[rev-vdW-DF2] adsorbed CHCCHCHCHO on Mo(110): shortest bond from adsorbate C to surface Mo = 2.16 Å, shortest bond from adsorbate H to surface Mo = 2.06 Å, shortest bond from adsorbate O to surface Mo = 2.13 Å, longest C-C bond length within the adsorbate = 1.45 Å, C-H bond length within the adsorbate = 1.16 Å, C-O bond length within the adsorbate = 1.40 Å
[r2SCAN] antipolar orthorhombic (Pbca) Hf0.5Zr0.5O2 with B on 6.25% of the cation sites and compensating vacancies on 1.56% of the O sites, stress-free, one quasi-random Hf15Zr15B2O63 cell (remark: not checked against measurements): energy relative to the polar Pca21 phase = -2.9 meV per formula unit
[ωB97X-D3(BJ)] gaseous TiCl3(NH3), name: amminetrichlorotitanium: highest Hirshfeld spin population on one Cl atom = 0.03, Hirshfeld spin population on the ammine ligand = 0.02
[DD-RSH-CAM] Al7BN8 (space group Cm, no. 8), Cl interstitial, alloy with ordered site occupancies (remark: the guest may have taken a host atom's site): distance from the Cl atom to its nearest neighbour, Al (charge +4) = 2.19 Å, distance from the Cl atom to its nearest neighbour, Al (charge +3) = 2.18 Å, distance from the Cl atom to its nearest neighbour, Al (charge +2) = 2.19 Å, distance from the Cl atom to its nearest neighbour, Al (charge +1) = 2.19 Å
[PBEsol] dimerized Ge(100) slab (2×1 reconstruction, one terminal H per dimer atom), band of the Ge-H stretch of GeH bonded to three Ge (4 modes per cell) at the reacting site after the step Ge-H* + Hf(NEtMe)4 → Ge-Hf(NEtMe)3* + HNEtMe, lateral cell size 1.3 nm² (remark: the product may have lower forms): mean length of the stretching bonds = 1.554 Å
[r²SCAN+rVV10//rev-vdW-DF2] the reaction N2H4* + O* → NH2NH* + OH* on Ru(0001) precovered with 11.8 O per nm², 1.02 nm² cell (remark: the same calculation in rev-vdW-DF2 missed its lab check on clean surfaces' barriers; the barrier may be too low, as DFT didn't follow the whole path): activation barrier from the separately adsorbed reactants = 0.94 eV, reverse activation barrier from the separately adsorbed products = 1.34 eV, energy of the transition state less that on the clean surface, both relative to the gas = 1.78 eV
[r²SCAN+rVV10] clean (110) facet of W, reaction Hf(NMe2)4 → Hf(NMe2)3* + NMe2* (Hf(NMe2)4 = tetrakis(dimethylamido)hafnium) at a full inhibitor layer of 3-hexyne (bound by hexyne → C6H9* + ½ H2; 3.4 per nm²), less one molecule per cell,, lateral cell area: 1.48 nm² (remark: not checked against measurements): transition-state energy (relative to the separated reactants) = 0.44 eV, activation barrier (from the adsorbed state) = 1.33 eV, shift of the transition-state energy by the inhibitor (inhibited less uninhibited surface, each at its best site) = 4.03 eV, reaction energy (from the separated reactants to the adsorbed products) = -0.25 eV
[transition-state theory on optB88-vdW//r²SCAN+rVV10] amorphous Al2O3 with 7.2 OH/nm², tricarbonyl(trimethylenemethane)ruthenium adsorbed on a full inhibitor layer of (dimethylamino)trimethylsilane (bound by SiMe3(NMe2) + H* → SiC3H9* + C2H7N; 2.7 per nm²), less one molecule per cell,, lateral cell area: 1.11 nm² (remark: not checked against measurements; one patch of a glass that a learned potential made; the slab has a lower form; with estimated vibrations): Arrhenius activation energy of molecular desorption (250 °C) = 0.84 eV, log10 of the rate constant of molecular desorption in s⁻¹ (150 °C) = 7.5, log10 of the rate constant of molecular desorption in s⁻¹ (250 °C) = 9.5, log10 of the rate constant of molecular desorption in s⁻¹ (350 °C) = 10.7